First-principles data

According to r2SCAN meta-GGA, Lu2MnSe4 (Fd-3m, No. 227) (remark: with a gain too small to trust) has a spin-spiral rotation angle per unit length of 112 ° per nm, a pitch length of the magnetic spiral of 32 Å and a canting angle from collinear alignment of the spin spiral's closest spins that rotate relative to each other of 45 degrees.